Cs2CePd3S6 (space group Fmmm)
functional: r2SCAN+rVV10
occupation n_5p per Cs atom: 6.0
Cs 5p-band center vs. VBM (occupied states): -7.75 eV
occupation n_5d per Ce atom: 2.2
occupation n_4f per Ce atom: 1.0
Ce 4f-band center vs. VBM (occupied states): -0.82 eV
occupation n_4d per Pd atom: 8.8

Ba5Sb2P (space group C2/c)
functional: r2SCAN+rVV10
occupation n_5p per Ba atom: 6.0
barium 5p band centre (filled states only, Fermi level at zero): -14.33 eV
occupation n_5s per Sb atom: 1.8
antimony 5s band centre (filled states only, Fermi level at zero): -8.76 eV
occupation n_5p per Sb atom: 4.9
antimony 5p band centre (filled states only, Fermi level at zero): -1.98 eV

Sr3La2PuN6 (space group C2/m)
functional: r2SCAN meta-GGA
occupation n_5d per La atom: 1.5
La 5d-band center vs. VBM (occupied states): -2.29 eV
occupation n_4f per La atom: 0.2
La 4f-band center vs. VBM (occupied states): -1.68 eV
occupation n_6d per Pu atom: 1.8
Pu 6d-band center vs. VBM (occupied states): -2.74 eV

Sr5InAl8 (space group R-3m)
functional: r2SCAN meta-GGA
occupation n_5s per In atom: 1.2
indium 5s band centre (filled states only, Fermi level at zero): -5.60 eV
occupation n_5p per In atom: 2.5
indium 5p band centre (filled states only, Fermi level at zero): -2.46 eV
occupation n_3p per Al atom: 2.6
aluminum 3p band centre (filled states only, Fermi level at zero): -2.39 eV

Ni6Ge2B (space group P-62m)
functional: r2SCAN meta-GGA
occupation n_2p per B atom: 2.8
boron 2p band centre (filled states only, Fermi level at zero): -4.62 eV

C8HKN4O2 (space group P21/c)
functional: r2SCAN+rVV10
occupation n_3p per K atom: 6.0
K 3p-band center vs. VBM (occupied states): -11.84 eV
occupation n_2p per C atom: 2.3
C 2p-band center vs. VBM (occupied states): -5.74 eV
occupation n_2p per O atom: 4.6
O 2p-band center vs. VBM (occupied states): -4.08 eV

ScCoAl3 (space group Pnma)
functional: r2SCAN meta-GGA
occupation n_3d per Sc atom: 1.8
scandium 3d band centre (filled states only, Fermi level at zero): -1.80 eV
occupation n_3d per Co atom: 8.1
cobalt 3d band centre (filled states only, Fermi level at zero): -1.81 eV
occupation n_3p per Al atom: 2.3
aluminum 3p band centre (filled states only, Fermi level at zero): -3.45 eV

K2GePoO6 (space group R3)
functional: r2SCAN meta-GGA
occupation n_3p per K atom: 6.0
K 3p-band center vs. VBM (occupied states): -11.05 eV
occupation n_4s per Ge atom: 0.6
Ge 4s-band center vs. VBM (occupied states): -6.47 eV
occupation n_4p per Ge atom: 0.9
Ge 4p-band center vs. VBM (occupied states): -3.52 eV

SrBi2InO6 (space group R3)
functional: r2SCAN meta-GGA
occupation n_6s per Bi atom: 1.6
bismuth 6s band centre (filled states only, Fermi level at zero): -9.12 eV
occupation n_6p per Bi atom: 1.3
bismuth 6p band centre (filled states only, Fermi level at zero): -4.55 eV
occupation n_5s per In atom: 0.6
indium 5s band centre (filled states only, Fermi level at zero): -5.81 eV

Cu6InAl (space group Pmm2)
functional: r2SCAN meta-GGA
occupation n_3d per Cu atom: 9.8
copper 3d band centre (filled states only, Fermi level at zero): -3.36 eV
occupation n_5s per In atom: 1.3
indium 5s band centre (filled states only, Fermi level at zero): -6.64 eV
occupation n_5p per In atom: 2.8
indium 5p band centre (filled states only, Fermi level at zero): -3.86 eV

Rb3PaNp2Se6 (space group C2/m)
functional: r2SCAN+rVV10
occupation n_4p per Rb atom: 6.0
rubidium 4p band centre (filled states only, Fermi level at zero): -12.73 eV
occupation n_6d per Pa atom: 2.3
occupation n_5f per Pa atom: 1.9
protactinium 5f band centre (filled states only, Fermi level at zero): -1.17 eV
occupation n_6d per Np atom: 2.0

CdZnAsBr (space group R3m)
functional: r2SCAN+rVV10
occupation n_4d per Cd atom: 10
cadmium 4d band centre (filled states only, Fermi level at zero): -9.63 eV
occupation n_3d per Zn atom: 10
zinc 3d band centre (filled states only, Fermi level at zero): -7.07 eV
occupation n_4s per As atom: 1.8
arsenic 4s band centre (filled states only, Fermi level at zero): -10.89 eV

NaNi2H3S2O10 (space group C2/m)
functional: r2SCAN+U
occupation n_2p per O atom: 5.0
O 2p-band center vs. VBM (occupied states): -3.73 eV

Er2Rh3Si (space group R-3m)
functional: r2SCAN meta-GGA
occupation n_5d per Er atom: 2.1
erbium 5d band centre (filled states only, Fermi level at zero): -2.83 eV
occupation n_4d per Rh atom: 8.4
rhodium 4d band centre (filled states only, Fermi level at zero): -2.77 eV
occupation n_3p per Si atom: 2.8
silicon 3p band centre (filled states only, Fermi level at zero): -3.97 eV

Fr2OsO2F4 (space group C2/m)
functional: r2SCAN meta-GGA
occupation n_5d per Os atom: 5.1
Os 5d-band center vs. VBM (occupied states): -4.69 eV
occupation n_2p per O atom: 4.7
O 2p-band center vs. VBM (occupied states): -3.46 eV
occupation n_2p per F atom: 5.6
F 2p-band center vs. VBM (occupied states): -4.25 eV

TlAgPdF6 (space group P42nm)
functional: r2SCAN meta-GGA
occupation n_4d per Pd atom: 7.6
Pd 4d-band center vs. VBM (occupied states): -4.11 eV
occupation n_2p per F atom: 5.6
F 2p-band center vs. VBM (occupied states): -3.93 eV

SrMgIrZn (space group R3m)
functional: r2SCAN meta-GGA
occupation n_5d per Ir atom: 8.8
iridium 5d band centre (filled states only, Fermi level at zero): -2.05 eV
occupation n_3d per Zn atom: 10
zinc 3d band centre (filled states only, Fermi level at zero): -7.22 eV

Sc2ZrRu3Si3 (space group Amm2)
functional: r2SCAN meta-GGA
occupation n_3p per Si atom: 2.9
silicon 3p band centre (filled states only, Fermi level at zero): -3.41 eV

Mg2Pt4ZnSi3 (space group P-4m2)
functional: r2SCAN meta-GGA
occupation n_5d per Pt atom: 9.1
platinum 5d band centre (filled states only, Fermi level at zero): -4.63 eV
occupation n_3d per Zn atom: 10
zinc 3d band centre (filled states only, Fermi level at zero): -7.79 eV
occupation n_3p per Si atom: 3.2
silicon 3p band centre (filled states only, Fermi level at zero): -4.61 eV

CaCeI6 (space group C2/c)
functional: r2SCAN+rVV10
occupation n_5d per Ce atom: 2.1
occupation n_4f per Ce atom: 1.1
Ce 4f-band center vs. VBM (occupied states): -0.63 eV
occupation n_5p per I atom: 5.3
I 5p-band center vs. VBM (occupied states): -1.21 eV

Ba4AsI5 (space group C2/m)
functional: r2SCAN+rVV10
occupation n_5p per I atom: 5.7
I 5p-band center vs. VBM (occupied states): -2.63 eV

Ca2Au3Ga (space group Fmmm)
functional: r2SCAN meta-GGA
occupation n_5d per Au atom: 9.8
gold 5d band centre (filled states only, Fermi level at zero): -4.59 eV
occupation n_4s per Ga atom: 1.6
gallium 4s band centre (filled states only, Fermi level at zero): -6.22 eV
occupation n_4p per Ga atom: 2.8
gallium 4p band centre (filled states only, Fermi level at zero): -2.51 eV

Rb2KGaBi2 (space group Ibam)
functional: r2SCAN+rVV10
occupation n_4p per Rb atom: 6.0
Rb 4p-band center vs. VBM (occupied states): -12.23 eV
occupation n_3p per K atom: 6.0
K 3p-band center vs. VBM (occupied states): -14.96 eV
occupation n_4s per Ga atom: 1.2
Ga 4s-band center vs. VBM (occupied states): -5.67 eV

Ba2ZnBiP (space group P21/m)
functional: r2SCAN+rVV10
occupation n_6p per Bi atom: 4.7
Bi 6p-band center vs. VBM (occupied states): -1.71 eV
occupation n_3p per P atom: 4.9
P 3p-band center vs. VBM (occupied states): -1.66 eV